- m-ZrO2, zirconium-site bismuth, total magnetization (μB): 0 for q = +1, 1 for q = 0: DD-r2SCAN (remark: one charge is never the lowest (negative U); such values missed their lab check) vertical PL energy, conduction band electron captured by the defect at q = +1 2.34 eV, vertical electron photoionization energy of the defect in charge state 0 4.60 eV
- alpha-quartz SiO2, fluorine-vacancy pair (F_{O}–Vac_{O}), total magnetization (μB): 0 for q = +1, 1 for q = 0: DD-r2SCAN (remark: such values missed their lab check) vertical PL energy, conduction band electron captured by the defect at q = +1 1.26 eV, vertical electron photoionization energy of the defect in charge state 0 6.09 eV, vertical PL energy, valence band hole captured by the defect at q = 0 4.49 eV, vertical absorption energy for exciting a valence band electron to the defect at charge +1 9.32 eV
- 4H-SiC (space group P63mc), arsenic-chlorine pair (As_{Si}–Cl_{C}), hexagonal Si site plus cubic (k) C site, M(q = +3) = 1 μ_B, M(q = +2) = 0 μ_B: DD-r2SCAN (remark: the pair isn't bound at some charges; such values missed their lab check) vertical PL energy, conduction band electron captured by the defect at q = +3 1.92 eV, vertical electron photoionization energy of the defect in charge state +2 3.03 eV, vertical PL energy, valence band hole captured by the defect at q = +2 0.47 eV, vertical absorption energy for exciting a valence band electron to the defect at charge +3 1.58 eV
- hexagonal La2O3 (space group P-3m1), lanthanum-site carbon, μ_tot(q = -2) = 1 μB, μ_tot(q = -3) = 2 μB, q = -3 in a metastable atomic configuration: DD-r2SCAN (remark: it has rearranged away from the named sites; one charge is never the lowest (negative U); the same atoms are lower as another defect; the host also self-traps holes; such values missed their lab check) vertical PL energy, valence band hole captured by the defect at q = -3 4.26 eV
- gallium arsenide GaAs, oxygen-vacancy pair (O_{As}–Vac_{Ga}), total magnetization (μB): 1 for q = -1, 0 for q = -2: HISS (remark: such values missed their lab check) vertical PL energy, conduction band electron captured by the defect at q = -1 0.65 eV, vertical electron photoionization energy of the defect in charge state -2 1.26 eV, vertical PL energy, valence band hole captured by the defect at q = -2 0.46 eV, vertical absorption energy for exciting a valence band electron to the defect at charge -1 1.07 eV
- beta-Si3N4, boron-carbon pair (B_{Si}–C_{N}), on N bonded to 3 Si at 1.73 Å on average, magnetization 0 μB per cell at charge +2 and 1 μB per cell at charge +1: HSE (remark: such energies were too low in their lab check) vertical PL energy, conduction band electron captured by the defect at q = +2 3.52 eV, vertical absorption energy for exciting a valence band electron to the defect at charge +2 2.25 eV
- InGaZnO4 (space group P2/m), Ga on Zn's site next to a vacancy of In, with its cations ordered, on the In site with 6 O neighbours at a mean 2.19 Å, net spin 2 μB at charge 0 and 1 μB at charge -1: HSE (remark: one charge is never the lowest (negative U); the same atoms are lower as another defect; such energies were too low in their lab check) vertical PL energy, conduction band electron captured by the defect at q = 0 0.93 eV, vertical absorption energy for exciting a valence band electron to the defect at charge 0 2.09 eV
- wurtzite AlN (space group P63mc), Au on Al's site, net spin 2 μB at charge +2 and 3 μB at charge +1: HISS (remark: a lower electronic state was found; such values missed their lab check) vertical PL energy, conduction band electron captured by the defect at q = +2 3.95 eV, vertical absorption energy for exciting a valence band electron to the defect at charge +2 2.67 eV